Simulation summary

orthorhombic Ta2O5(010) in Pmmn, 19.5 Å slab / DFT (PBEsol) / surface energy γ 0.74 J/m²
tetragonal InBi(100) in P4/nmm, 19.9 Å slab / DFT (PBE) / surface energy γ 0.40 J/m²
β-Bi2Ti4O11, neutral Ti self-interstitial, 34 atoms per supercell / r2SCAN meta-GGA (remark: doubtful: the moment doesn't fit the electron count, so bands are partly filled on this k-mesh) / total spin magnetic moment of the cell 1.857 μB / maximum atom-resolved spin moment 0.326 μB
tetragonal CdSnSb2 in I-42d, substitutional Au impurity at the Cd site, +0.75% biaxial strain in the (001) plane, 1/8 doping / DFT (PBEsol) / lattice parameter along the a axis 6.545 Å / unit cell dimension c 12.74 Å / average nearest-neighbor distance at the 4-coordinate dopant site 2.670 Å / per-atom volume change ΔV/V_0 -0.213 %